Within PBE with spin-orbit coupling, by independent particles and with the shift to HSE06's gap, at 589 nm, Pb3MgNb2O9 (space group Cmmm) (gap: HSE06, wavelength: 589, thickness: 500) is found to have an index of refraction at λ = 589 nm with spin–orbit interaction (if hν is below the direct bandgap) of 2.78 and a birefringence at 589 nm (if below the direct band gap, with SOC) of 0.081.